Relaxed structures from a DFT study of the reaction O-Co(C5H5)* + H2O → O-Co(OH)* + CpH (co-reactant's ligand exchange; following O-H* + CoCp2 → O-Co(C5H5)* + CpH; the grafted Co is bonded to one O and two OH of the surface) on hydroxylated α-Al2O3(0001), with 15.3 bridging OH per nm²

They can include metastable forms and reference structures, such as a clean host or a free molecule. Learned potentials proposed many of the starting structures, and made any amorphous part.

A slab (Al49C5CoH27O85, net moment 1 μB), relaxed in r2SCAN+rVV10 with the first 35 atoms held:
167
Lattice="12.5758 0 0 -6.2879 10.891 0 0 0 25" pbc="T T F"
Al 0.001 0 6
Al 8.085 1.556 6
Al 3.594 3.112 6
Al -0.897 4.668 6
Al 7.187 6.224 6
Al 2.696 7.78 6
Al -1.796 9.335 6
O 11.002 0.59 6.137
O 1.299 1.069 6.137
O 3.871 1.453 6.137
O 6.511 2.146 6.137
O 9.383 2.625 6.137
O -0.621 3.009 6.137
O 2.019 3.702 6.137
O 4.892 4.181 6.137
O 7.464 4.565 6.137
O -2.472 5.258 6.137
O 0.401 5.737 6.137
O 2.972 6.121 6.137
O 5.612 6.814 6.137
O -4.091 7.293 6.137
O -1.519 7.677 6.137
O 1.121 8.369 6.137
O 3.994 8.848 6.137
O 6.565 9.233 6.137
O -3.37 9.925 6.137
O -0.498 10.404 6.137
O 2.074 10.788 6.137
Al 5.39 1.038 7.002
Al 0.899 2.594 7.002
Al 8.984 4.149 7.002
Al 4.492 5.705 7.002
Al 0.001 7.261 7.002
Al -4.49 8.817 7.002
Al 3.594 10.373 7.002
Al 2.695 0.519 7.28
Al 10.782 2.077 7.282
Al 6.289 3.632 7.281
Al 1.795 5.186 7.281
Al -2.694 6.74 7.281
Al 5.391 8.298 7.281
Al 0.9 9.854 7.28
O 4.28 0.064 8.282
O 6.79 0.558 8.284
O 9.6 0.934 8.28
O -0.214 1.621 8.279
O 2.299 2.113 8.272
O 5.11 2.488 8.281
O 7.866 3.175 8.283
O 10.378 3.67 8.279
O 0.613 4.048 8.28
O 3.379 4.734 8.276
O 5.889 5.225 8.279
O 8.696 5.598 8.281
O -1.119 6.292 8.278
O 1.399 6.786 8.276
O 4.207 7.156 8.278
O 6.971 7.845 8.279
O -3.092 8.336 8.279
O -0.285 8.714 8.281
O 2.48 9.402 8.281
O 4.995 9.896 8.28
O -4.771 10.267 8.277
Al 8.09 1.557 9.148
Al 3.592 3.11 9.141
Al 2.696 7.778 9.149
Al -1.8 9.334 9.148
Al 0.009 0.002 9.153
Al -0.907 4.668 9.167
Al 7.184 6.221 9.154
Al 5.393 1.035 9.615
Al 0.897 2.598 9.614
Al 8.979 4.151 9.617
Al 4.489 5.705 9.612
Al -0.008 7.271 9.601
Al -4.493 8.814 9.609
Al 3.605 10.375 9.609
O 2.219 3.594 10.447
O 0.194 5.657 10.45
O 8.369 0.121 10.46
O 11.192 0.484 10.47
O 1.12 0.964 10.462
O 3.872 1.666 10.458
O 6.696 2.03 10.485
O 9.196 2.521 10.474
O -0.62 3.235 10.458
O 4.698 4.074 10.471
O 7.45 4.777 10.472
O -2.289 5.134 10.476
O 2.971 6.336 10.467
O 5.797 6.706 10.458
O 8.291 7.179 10.461
O -1.523 7.895 10.474
O 1.307 8.26 10.465
O 3.82 8.742 10.462
O 6.572 9.461 10.463
O -3.181 9.811 10.462
O -0.674 10.291 10.479
Al 2.702 0.509 11.39
Al 10.793 2.09 11.389
Al 6.273 3.628 11.403
Al 1.747 5.19 11.355
Al -2.721 6.712 11.378
Al 5.413 8.306 11.389
Al 0.921 9.846 11.37
Al -0.013 0.036 11.727
Al 8.076 1.562 11.714
Al 3.576 3.115 11.699
Al 7.142 6.233 11.732
Al 2.725 7.791 11.718
Al -1.818 9.339 11.713
Al -0.861 4.69 11.776
O 6.958 0.422 12.622
O 9.616 1.1 12.569
O -0.407 1.562 12.626
O 2.448 1.996 12.579
H 0.324 2.208 12.649
O 5.101 2.66 12.576
O 7.692 3.089 12.642
O -2.017 3.559 12.633
H 8.431 3.727 12.627
O 0.674 4.291 12.566
O 3.152 4.644 12.647
O 6.004 5.11 12.586
O 8.677 5.742 12.561
O -1.395 6.204 12.646
O 1.66 6.671 12.645
O 4.256 7.318 12.556
O 6.777 7.769 12.625
O -2.97 8.223 12.584
H 7.546 8.365 12.635
O -0.271 8.826 12.611
O 2.286 9.316 12.611
O 5.152 9.788 12.609
H 3.037 9.934 12.644
O -4.763 10.439 12.57
O -2.207 10.854 12.631
H 4.815 0.601 12.662
H 3.879 5.291 12.728
H -0.798 6.956 12.713
H 0.849 7.144 12.844
H 7.396 0.124 13.424
H -1.577 3.273 13.439
H 5.542 9.492 13.435
H 9.8 1.362 13.47
H 2.761 1.789 13.462
H 5.227 2.893 13.503
H 6.189 4.915 13.511
H 8.866 5.953 13.474
H 4.364 7.546 13.479
H -2.682 7.974 13.463
H -0.169 9.235 13.474
H -4.59 10.698 13.474
Co 1.748 4.613 14.071
H 7.074 3.223 14.195
O 6.448 3.518 14.908
H 0.692 2.361 15.424
C 1.162 3.317 15.605
H -0.584 4.739 15.601
H 3.337 2.829 15.67
C 2.543 3.56 15.721
C 0.482 4.584 15.687
H 6.824 3.266 15.753
C 2.731 4.98 15.866
C 1.456 5.597 15.9
H 3.686 5.477 15.951
H 1.265 6.657 15.982

A slab (Al49C5CoH27O85, net moment 1 μB), relaxed in r2SCAN+rVV10 with the first 35 atoms held:
167
Lattice="12.5758 0 0 -6.2879 10.891 0 0 0 25" pbc="T T F"
Al 0.001 0 6
Al 8.085 1.556 6
Al 3.594 3.112 6
Al -0.897 4.668 6
Al 7.187 6.224 6
Al 2.696 7.78 6
Al -1.796 9.335 6
O 11.002 0.59 6.137
O 1.299 1.069 6.137
O 3.871 1.453 6.137
O 6.511 2.146 6.137
O 9.383 2.625 6.137
O -0.621 3.009 6.137
O 2.019 3.702 6.137
O 4.892 4.181 6.137
O 7.464 4.565 6.137
O -2.472 5.258 6.137
O 0.401 5.737 6.137
O 2.972 6.121 6.137
O 5.612 6.814 6.137
O -4.091 7.293 6.137
O -1.519 7.677 6.137
O 1.121 8.369 6.137
O 3.994 8.848 6.137
O 6.565 9.233 6.137
O -3.37 9.925 6.137
O -0.498 10.404 6.137
O 2.074 10.788 6.137
Al 5.39 1.038 7.002
Al 0.899 2.594 7.002
Al 8.984 4.149 7.002
Al 4.492 5.705 7.002
Al 0.001 7.261 7.002
Al -4.49 8.817 7.002
Al 3.594 10.373 7.002
Al 2.694 0.52 7.28
Al 10.782 2.076 7.282
Al 6.289 3.631 7.281
Al 1.796 5.186 7.281
Al -2.693 6.74 7.28
Al 5.39 8.299 7.282
Al 0.901 9.855 7.279
O 4.278 0.065 8.283
O 6.789 0.558 8.282
O 9.599 0.933 8.278
O -0.213 1.621 8.278
O 2.3 2.113 8.274
O 5.108 2.489 8.281
O 7.867 3.175 8.282
O 10.38 3.67 8.277
O 0.614 4.048 8.281
O 3.381 4.733 8.278
O 5.889 5.226 8.281
O 8.697 5.599 8.279
O -1.119 6.292 8.276
O 1.4 6.786 8.275
O 4.209 7.155 8.28
O 6.969 7.845 8.281
O -3.093 8.337 8.279
O -0.286 8.714 8.28
O 2.48 9.401 8.279
O 4.995 9.896 8.28
O -4.774 10.266 8.28
Al 3.593 3.11 9.142
Al 7.187 6.221 9.147
Al 2.696 7.779 9.15
Al -1.8 9.333 9.148
Al 0.005 0.004 9.157
Al 8.09 1.555 9.151
Al -0.905 4.668 9.166
Al 5.391 1.033 9.613
Al 0.896 2.596 9.616
Al 8.983 4.147 9.615
Al 4.49 5.707 9.614
Al -0.006 7.271 9.599
Al -4.497 8.818 9.609
Al 3.604 10.376 9.611
O 2.221 3.594 10.449
O 0.194 5.656 10.447
O 8.369 0.121 10.46
O 11.192 0.488 10.465
O 1.12 0.963 10.465
O 3.874 1.67 10.464
O 6.693 2.027 10.475
O 9.195 2.521 10.471
O -0.62 3.234 10.459
O 4.704 4.08 10.482
O 7.454 4.781 10.462
O -2.286 5.134 10.47
O 2.971 6.333 10.467
O 5.798 6.705 10.475
O 8.292 7.181 10.46
O -1.522 7.894 10.472
O 1.307 8.257 10.464
O 3.816 8.737 10.456
O 6.569 9.456 10.471
O -3.182 9.811 10.464
O -0.675 10.288 10.477
Al 2.701 0.51 11.396
Al 10.787 2.087 11.392
Al 6.288 3.622 11.394
Al 1.746 5.191 11.351
Al -2.714 6.712 11.368
Al 5.399 8.312 11.4
Al 0.924 9.845 11.368
Al -0.018 0.034 11.735
Al 8.065 1.57 11.724
Al 3.573 3.122 11.703
Al 7.155 6.225 11.714
Al 2.73 7.788 11.721
Al -1.816 9.34 11.712
Al -0.86 4.686 11.774
O 6.946 0.414 12.613
O 9.605 1.109 12.575
O -0.41 1.561 12.628
O 2.449 2 12.583
O 5.105 2.657 12.574
O 7.657 3.088 12.633
O -2.019 3.561 12.632
O 0.676 4.29 12.562
O 6.036 5.108 12.626
O 8.686 5.741 12.552
O -1.395 6.203 12.644
O 1.656 6.669 12.643
O 4.258 7.321 12.567
O 6.815 7.769 12.628
O -2.969 8.222 12.584
H 7.576 8.38 12.602
O -0.272 8.817 12.61
O 2.283 9.314 12.606
O 5.132 9.794 12.578
H 3.034 9.932 12.637
O -4.762 10.437 12.571
O -2.205 10.853 12.633
H 4.823 0.592 12.66
H 0.32 2.209 12.651
H 8.412 3.701 12.651
O 3.155 4.65 12.654
H 3.872 5.308 12.74
H -0.795 6.953 12.713
H 0.848 7.154 12.831
H 7.378 0.136 13.426
H -1.585 3.273 13.441
H 6.451 4.81 13.44
H 9.765 1.391 13.476
H 2.748 1.792 13.469
H 5.26 2.915 13.482
H 8.921 5.93 13.458
H 4.34 7.538 13.502
H -2.663 7.965 13.456
H -0.161 9.226 13.471
H 5.295 9.588 13.505
H -4.609 10.679 13.484
Co 1.732 4.665 14.069
H 6.217 7.912 14.182
O 5.6 8.199 14.906
H 0.585 2.494 15.475
C 1.087 3.438 15.633
H -0.607 4.918 15.579
H 3.234 2.864 15.747
C 0.452 4.73 15.679
H 6.03 8.03 15.745
C 2.475 3.633 15.759
C 2.713 5.049 15.863
H 3.679 5.526 15.935
C 1.46 5.711 15.873
H 1.313 6.78 15.919

A slab (Al49C5CoH27O85, net moment 1 μB), relaxed in r2SCAN+rVV10 with the first 35 atoms held:
167
Lattice="12.5758 0 0 -6.2879 10.891 0 0 0 25" pbc="T T F"
Al 0.001 0 6
Al 8.085 1.556 6
Al 3.594 3.112 6
Al -0.897 4.668 6
Al 7.187 6.224 6
Al 2.696 7.78 6
Al -1.796 9.335 6
O 11.002 0.59 6.137
O 1.299 1.069 6.137
O 3.871 1.453 6.137
O 6.511 2.146 6.137
O 9.383 2.625 6.137
O -0.621 3.009 6.137
O 2.019 3.702 6.137
O 4.892 4.181 6.137
O 7.464 4.565 6.137
O -2.472 5.258 6.137
O 0.401 5.737 6.137
O 2.972 6.121 6.137
O 5.612 6.814 6.137
O -4.091 7.293 6.137
O -1.519 7.677 6.137
O 1.121 8.369 6.137
O 3.994 8.848 6.137
O 6.565 9.233 6.137
O -3.37 9.925 6.137
O -0.498 10.404 6.137
O 2.074 10.788 6.137
Al 5.39 1.038 7.002
Al 0.899 2.594 7.002
Al 8.984 4.149 7.002
Al 4.492 5.705 7.002
Al 0.001 7.261 7.002
Al -4.49 8.817 7.002
Al 3.594 10.373 7.002
Al 2.694 0.52 7.279
Al 10.781 2.077 7.283
Al 6.29 3.631 7.282
Al 1.795 5.187 7.281
Al -2.694 6.74 7.28
Al 5.391 8.299 7.282
Al 0.901 9.855 7.28
O 4.278 0.065 8.282
O 6.789 0.557 8.283
O 9.599 0.932 8.281
O -0.214 1.621 8.279
O 2.3 2.113 8.273
O 5.108 2.488 8.282
O 7.867 3.175 8.283
O 10.379 3.67 8.278
O 0.613 4.048 8.28
O 3.381 4.734 8.277
O 5.889 5.225 8.281
O 8.697 5.599 8.279
O -1.119 6.292 8.275
O 1.4 6.786 8.275
O 4.208 7.156 8.28
O 6.97 7.845 8.281
O -3.094 8.339 8.277
O -0.285 8.714 8.279
O 2.481 9.401 8.281
O 4.995 9.896 8.28
O -4.772 10.268 8.278
Al 3.593 3.11 9.141
Al -1.8 9.333 9.141
Al 0.006 0.002 9.152
Al 8.09 1.555 9.155
Al -0.907 4.669 9.167
Al 7.188 6.221 9.153
Al 2.696 7.779 9.15
Al 5.394 1.032 9.612
Al 0.894 2.6 9.613
Al 8.982 4.148 9.618
Al 4.491 5.705 9.612
Al -0.007 7.271 9.599
Al -4.493 8.816 9.61
Al 3.599 10.376 9.614
O 2.223 3.595 10.446
O 0.195 5.656 10.444
O 8.366 0.118 10.466
O 11.19 0.484 10.472
O 1.119 0.967 10.462
O 3.876 1.666 10.468
O 6.693 2.026 10.477
O 9.194 2.519 10.473
O -0.621 3.234 10.457
O 4.704 4.078 10.481
O 7.456 4.783 10.467
O -2.289 5.135 10.475
O 2.974 6.334 10.467
O 5.797 6.702 10.467
O 8.292 7.183 10.461
O -1.531 7.891 10.46
O 1.309 8.257 10.465
O 3.822 8.74 10.463
O 6.574 9.463 10.465
O -3.182 9.818 10.465
O -0.677 10.287 10.477
Al 1.746 5.191 11.348
Al 2.695 0.513 11.387
Al 10.785 2.09 11.395
Al 6.293 3.623 11.394
Al -2.721 6.712 11.385
Al 5.413 8.307 11.392
Al 0.92 9.84 11.388
Al -0.017 0.039 11.725
Al 8.065 1.565 11.73
Al 3.576 3.126 11.7
Al 7.145 6.238 11.728
Al 2.727 7.79 11.72
Al -1.807 9.323 11.692
Al -0.864 4.691 11.774
O 6.935 0.417 12.61
H 4.848 0.599 12.618
O 9.608 1.104 12.576
O -0.407 1.563 12.626
O 2.449 2.001 12.575
H 0.315 2.219 12.641
O 5.103 2.651 12.576
O 7.657 3.086 12.636
O -2.021 3.561 12.628
O 0.675 4.286 12.554
O 6.028 5.1 12.622
O 8.675 5.753 12.569
O -1.396 6.201 12.642
O 1.654 6.666 12.642
O 4.258 7.31 12.557
O 6.779 7.772 12.625
O -2.961 8.234 12.584
H 7.549 8.365 12.639
O -0.266 8.81 12.59
O 2.29 9.311 12.614
O 5.153 9.788 12.61
O -4.761 10.451 12.579
O -2.183 10.857 12.64
H 8.409 3.702 12.662
O 3.152 4.646 12.659
H 3.873 5.301 12.741
H -0.815 6.963 12.737
H 3.033 9.937 12.654
H 0.839 7.15 12.808
H 7.302 0.131 13.45
H -1.598 3.28 13.445
H 6.446 4.823 13.441
H 5.538 9.495 13.439
H 9.769 1.377 13.479
H 2.717 1.833 13.479
H 5.262 2.929 13.477
H 8.885 5.999 13.47
H 4.367 7.541 13.48
H -2.687 8.055 13.488
H -0.242 9.121 13.504
H -4.637 10.74 13.482
Co 1.713 4.673 14.066
H -1.962 10.197 14.253
O -1.635 9.586 14.954
H 0.563 2.475 15.425
H -0.669 4.882 15.502
C 1.046 3.425 15.605
C 0.388 4.707 15.637
H 3.199 2.888 15.778
C 2.425 3.643 15.772
H -1.673 10.068 15.783
C 2.637 5.062 15.892
C 1.373 5.703 15.865
H 1.199 6.768 15.912
H 3.594 5.547 16.012

A slab (Al49C5CoH27O85, net moment 3 μB), relaxed in r2SCAN+rVV10 with the first 35 atoms held:
167
Lattice="12.5758 0 0 -6.2879 10.891 0 0 0 25" pbc="T T F"
Al 0.001 0 6
Al 8.085 1.556 6
Al 3.594 3.112 6
Al -0.897 4.668 6
Al 7.187 6.224 6
Al 2.696 7.78 6
Al -1.796 9.335 6
O 11.002 0.59 6.137
O 1.299 1.069 6.137
O 3.871 1.453 6.137
O 6.511 2.146 6.137
O 9.383 2.625 6.137
O -0.621 3.009 6.137
O 2.019 3.702 6.137
O 4.892 4.181 6.137
O 7.464 4.565 6.137
O -2.472 5.258 6.137
O 0.401 5.737 6.137
O 2.972 6.121 6.137
O 5.612 6.814 6.137
O -4.091 7.293 6.137
O -1.519 7.677 6.137
O 1.121 8.369 6.137
O 3.994 8.848 6.137
O 6.565 9.233 6.137
O -3.37 9.925 6.137
O -0.498 10.404 6.137
O 2.074 10.788 6.137
Al 5.39 1.038 7.002
Al 0.899 2.594 7.002
Al 8.984 4.149 7.002
Al 4.492 5.705 7.002
Al 0.001 7.261 7.002
Al -4.49 8.817 7.002
Al 3.594 10.373 7.002
Al 2.695 0.519 7.28
Al 10.781 2.076 7.282
Al 6.29 3.631 7.282
Al 1.796 5.186 7.28
Al -2.695 6.741 7.28
Al 5.391 8.299 7.282
Al 0.9 9.855 7.281
O 4.28 0.065 8.283
O 6.79 0.556 8.283
O 9.6 0.933 8.28
O -0.213 1.621 8.279
O 2.3 2.114 8.274
O 5.109 2.488 8.281
O 7.868 3.175 8.282
O 10.379 3.671 8.276
O 0.614 4.048 8.279
O 3.378 4.733 8.281
O 5.889 5.225 8.278
O 8.698 5.599 8.278
O -1.119 6.293 8.275
O 1.4 6.787 8.276
O 4.206 7.155 8.281
O 6.969 7.846 8.277
O -3.091 8.338 8.278
O -0.285 8.713 8.285
O 2.479 9.4 8.284
O 4.994 9.896 8.28
O -4.772 10.268 8.276
Al 3.596 3.107 9.145
Al 0.007 0.001 9.154
Al 8.09 1.556 9.153
Al -0.906 4.67 9.156
Al 7.186 6.221 9.15
Al 2.695 7.779 9.151
Al -1.801 9.335 9.152
Al 5.393 1.031 9.616
Al 0.895 2.595 9.611
Al 8.981 4.15 9.617
Al 4.49 5.704 9.612
Al -0.01 7.273 9.599
Al -4.492 8.818 9.609
Al 3.603 10.376 9.612
O -0.624 3.234 10.45
O 0.2 5.658 10.442
O 8.37 0.119 10.465
O 11.191 0.484 10.472
O 1.121 0.968 10.465
O 3.876 1.672 10.465
O 6.696 2.026 10.475
O 9.197 2.521 10.471
O 2.217 3.587 10.454
O 4.705 4.076 10.475
O 7.454 4.782 10.462
O -2.288 5.139 10.475
O 2.966 6.335 10.473
O 5.795 6.702 10.463
O 8.287 7.181 10.452
O -1.526 7.891 10.478
O 1.307 8.25 10.48
O 3.819 8.739 10.463
O 6.573 9.465 10.461
O -3.18 9.818 10.458
O -0.674 10.286 10.481
Al 1.752 5.174 11.342
Al 2.704 0.515 11.393
Al 10.785 2.088 11.394
Al 6.293 3.625 11.393
Al -2.737 6.717 11.386
Al 5.417 8.309 11.388
Al 0.924 9.848 11.376
Al -0.014 0.041 11.729
Al 8.067 1.573 11.727
Al 3.579 3.129 11.712
Al -0.863 4.677 11.745
Al 7.148 6.237 11.724
Al 2.734 7.788 11.723
Al -1.823 9.336 11.719
O 6.948 0.414 12.615
O 9.608 1.11 12.577
O -0.411 1.566 12.624
O 2.46 2.008 12.607
O 5.111 2.652 12.571
O 7.658 3.09 12.633
O -2.018 3.57 12.628
O 0.66 4.306 12.562
O 3.179 4.671 12.635
O 6.026 5.105 12.614
O 8.674 5.765 12.575
O -1.354 6.211 12.629
H -0.776 6.986 12.619
O 4.263 7.314 12.554
O 6.777 7.774 12.615
O -2.971 8.225 12.569
H 7.548 8.367 12.627
O -0.267 8.81 12.608
O 2.288 9.309 12.615
O 5.15 9.79 12.605
O -4.761 10.45 12.57
O -2.203 10.856 12.632
H 4.83 0.59 12.654
H 0.319 2.21 12.66
H 8.404 3.714 12.669
H 3.922 5.303 12.674
O 1.654 6.676 12.693
H 3.036 9.93 12.657
H 0.861 7.204 12.844
H 7.364 0.142 13.437
H -1.581 3.286 13.438
H 6.425 4.838 13.446
H 5.53 9.501 13.438
H 9.771 1.392 13.477
H 2.822 1.748 13.458
H 5.283 2.905 13.478
H 8.817 6.008 13.497
H 4.392 7.518 13.48
H -2.835 8.028 13.502
H -0.183 9.191 13.486
H -4.598 10.698 13.48
Co 1.627 4.933 14.072
H -1.918 6.312 14.242
O -2.538 6.656 14.931
H -2.181 6.414 15.788
H -0.783 4.447 15.864
C 0.28 4.633 15.932
C 0.914 5.904 15.916
H 0.422 6.866 15.889
H 1.116 2.574 15.964
C 1.283 3.641 15.982
C 2.544 4.289 16.008
C 2.322 5.693 15.978
H 3.078 6.461 16.035
H 3.507 3.801 16.063

A slab (Al49C5CoH25O84, net moment 3 μB), relaxed in r2SCAN+rVV10 with the first 35 atoms held:
164
Lattice="12.5758 0 0 -6.2879 10.891 0 0 0 25" pbc="T T F"
Al 0.001 0 6
Al 8.085 1.556 6
Al 3.594 3.112 6
Al -0.897 4.668 6
Al 7.187 6.224 6
Al 2.696 7.78 6
Al -1.796 9.335 6
O 11.002 0.59 6.137
O 1.299 1.069 6.137
O 3.871 1.453 6.137
O 6.511 2.146 6.137
O 9.383 2.625 6.137
O -0.621 3.009 6.137
O 2.019 3.702 6.137
O 4.892 4.181 6.137
O 7.464 4.565 6.137
O -2.472 5.258 6.137
O 0.401 5.737 6.137
O 2.972 6.121 6.137
O 5.612 6.814 6.137
O -4.091 7.293 6.137
O -1.519 7.677 6.137
O 1.121 8.369 6.137
O 3.994 8.848 6.137
O 6.565 9.233 6.137
O -3.37 9.925 6.137
O -0.498 10.404 6.137
O 2.074 10.788 6.137
Al 5.39 1.038 7.002
Al 0.899 2.594 7.002
Al 8.984 4.149 7.002
Al 4.492 5.705 7.002
Al 0.001 7.261 7.002
Al -4.49 8.817 7.002
Al 3.594 10.373 7.002
Al 2.695 0.52 7.28
Al 10.781 2.076 7.282
Al 6.29 3.631 7.281
Al 1.795 5.186 7.281
Al -2.694 6.741 7.28
Al 5.391 8.299 7.282
Al 0.9 9.855 7.28
O 4.279 0.065 8.284
O 6.79 0.557 8.282
O 9.6 0.932 8.279
O -0.214 1.62 8.279
O 2.3 2.114 8.274
O 5.109 2.488 8.28
O 7.867 3.175 8.281
O 10.379 3.67 8.276
O 0.614 4.048 8.28
O 3.378 4.734 8.281
O 5.888 5.226 8.278
O 8.697 5.6 8.277
O -1.119 6.293 8.276
O 1.4 6.787 8.276
O 4.207 7.155 8.281
O 6.969 7.846 8.279
O -3.092 8.338 8.279
O -0.284 8.714 8.283
O 2.479 9.4 8.283
O 4.994 9.895 8.28
O -4.772 10.268 8.278
Al 3.595 3.107 9.145
Al 7.186 6.221 9.15
Al -1.8 9.334 9.149
Al 0.007 0.002 9.154
Al 8.09 1.555 9.152
Al -0.906 4.669 9.163
Al 2.696 7.778 9.15
Al 5.392 1.033 9.614
Al 0.893 2.596 9.613
Al 8.981 4.149 9.615
Al 4.489 5.704 9.612
Al -0.009 7.271 9.6
Al -4.493 8.818 9.609
Al 3.603 10.376 9.612
O 0.197 5.66 10.445
O 8.369 0.119 10.462
O 11.192 0.484 10.471
O 1.121 0.968 10.465
O 3.875 1.672 10.465
O 6.696 2.026 10.474
O 9.195 2.52 10.47
O -0.623 3.235 10.453
O 2.216 3.588 10.453
O 4.705 4.076 10.472
O 7.454 4.784 10.461
O -2.288 5.138 10.468
O 2.965 6.337 10.471
O 5.795 6.703 10.465
O 8.29 7.183 10.457
O -1.524 7.896 10.473
O 1.307 8.252 10.479
O 3.82 8.74 10.464
O 6.573 9.464 10.464
O -3.181 9.815 10.464
O -0.673 10.288 10.48
Al 1.747 5.173 11.347
Al 2.703 0.517 11.395
Al 10.786 2.09 11.395
Al 6.292 3.624 11.391
Al -2.722 6.715 11.373
Al 5.415 8.31 11.391
Al 0.925 9.848 11.373
Al -0.014 0.042 11.728
Al 8.067 1.572 11.724
Al 3.577 3.13 11.71
Al 7.146 6.239 11.724
Al 2.732 7.787 11.722
Al -1.818 9.34 11.714
Al -0.872 4.688 11.764
O 6.948 0.414 12.614
O 9.606 1.104 12.575
O -0.412 1.564 12.625
O 2.459 2.009 12.605
O 5.11 2.653 12.571
O 7.658 3.089 12.631
O -2.029 3.562 12.623
O 0.654 4.313 12.571
O 3.179 4.674 12.626
O 6.027 5.105 12.613
O 8.677 5.749 12.556
O -1.403 6.202 12.639
O 4.261 7.315 12.556
O 6.779 7.772 12.622
O -2.972 8.227 12.582
H 7.546 8.369 12.637
O -0.27 8.816 12.614
O 2.287 9.31 12.614
O 5.15 9.79 12.606
O -4.762 10.45 12.574
O -2.202 10.857 12.632
H 4.828 0.594 12.654
H 0.313 2.214 12.664
H 8.41 3.705 12.655
H 3.92 5.307 12.666
O 1.649 6.679 12.69
H -0.805 6.95 12.727
H 3.034 9.932 12.654
H 0.848 7.201 12.818
H 7.373 0.144 13.433
H -1.603 3.296 13.445
H 6.424 4.829 13.442
H 5.527 9.504 13.441
H 9.772 1.386 13.474
H 2.814 1.76 13.461
H 5.277 2.91 13.477
H 8.894 5.954 13.464
H 4.381 7.522 13.482
H -2.688 7.977 13.463
H -0.166 9.224 13.477
H -4.605 10.717 13.479
Co 1.637 4.938 14.078
H 0.662 2.739 15.909
H 3.271 3.396 15.941
C 2.441 4.088 15.936
C 1.063 3.741 15.955
C 0.31 4.935 15.992
H -0.767 5.008 15.967
C 2.537 5.509 15.969
C 1.213 6.027 15.989
H 3.449 6.086 16.011
H 0.946 7.073 16.008
